DFT results

Calculations on orthorhombic ZrTiSiGe in No. 25 (uniaxial strain ε = -1.5% along [100]) with PBEsol yield a maximum first-shell bond length around germanium of 3.010 Å and a mean transverse normal strain of 0.496 %.
Calculations on orthorhombic GeSi15 in No. 38 (biaxial ε_∥ = +0.5%, (010) plane) with r2SCAN yield a maximum first-shell bond length around germanium of 2.402 Å and a strain perpendicular to the (010) plane of -0.229 %.
Calculations on monoclinic Ge2BiSbS5 in No. 8 (uniaxial strain ε = -0.5% along [001]) with r2SCAN yield a maximum first-shell bond length around germanium of 3.462 Å and a mean transverse normal strain of 0.129 %.
With rev-vdW-DF2, we obtain for monoclinic Ge4SSe3 in No. 6 (biaxial ε_∥ = -0.8%, (001) plane) a maximum first-shell bond length around germanium of 2.605 Å and a strain perpendicular to the (001) plane of 0.274 %.
Calculations on GeSi3 in Fmm2 (+1% biaxial strain in the (100) plane) with PBE yield a maximum first-shell bond length around germanium of 2.473 Å and a strain perpendicular to the (100) plane of -0.422 %.
Calculations on GeSi2N4 in Pm (+1.5% uniaxial strain along [100]) with PBEsol yield a maximum first-shell bond length around germanium of 1.843 Å and a mean transverse normal strain of -0.422 %.
Calculations on orthorhombic GeSi2O6 in No. 21 with PBE yield a maximum first-shell bond length around germanium of 1.744 Å.
Calculations on monoclinic NbNiGe2Si2 in No. 5 (external pressure of 20 GPa) with PBEsol yield a maximum first-shell bond length around germanium of 2.649 Å and a ΔV/V_0 of -10.91 %.
Calculations on orthorhombic Ti3GeO8 in No. 65 with PBE yield a maximum first-shell bond length around germanium of 1.959 Å.
Calculations on orthorhombic ZrTiGe2 in No. 38 (uniaxial strain ε = +1.5% along [100]) with PBE yield a maximum first-shell bond length around germanium of 3.246 Å and a mean transverse normal strain of -0.643 %.
With PBEsol, we obtain for monoclinic Ni2GeSi in No. 11 (uniaxial strain ε = -2.4% along [100]) a maximum first-shell bond length around germanium of 2.772 Å and a mean transverse normal strain of 0.875 %.
Calculations on monoclinic Ni4SiGe3 in No. 6 (biaxial ε_∥ = +2%, (001) plane) with PBE yield a maximum first-shell bond length around germanium of 2.903 Å and a strain perpendicular to the (001) plane of -2.180 %.
Calculations on monoclinic Pd2GeSi in No. 11 (biaxial ε_∥ = +2.25%, (010) plane) with PBEsol yield a maximum first-shell bond length around germanium of 2.848 Å and a strain perpendicular to the (010) plane of -3.792 %.
Calculations on orthorhombic GeSi3O8 in No. 65 (biaxial ε_∥ = -0.5%, (001) plane) with PBEsol yield a maximum first-shell bond length around germanium of 1.884 Å and a strain perpendicular to the (001) plane of 0.272 %.
Calculations on orthorhombic Ni4GeSi in No. 31 with PBEsol yield a maximum first-shell bond length around germanium of 2.681 Å.
With PBE, we obtain for orthorhombic Ge3Si3N8 in No. 44 (biaxial ε_∥ = -1%, (001) plane) a maximum first-shell bond length around germanium of 2.025 Å and a strain perpendicular to the (001) plane of 0.774 %.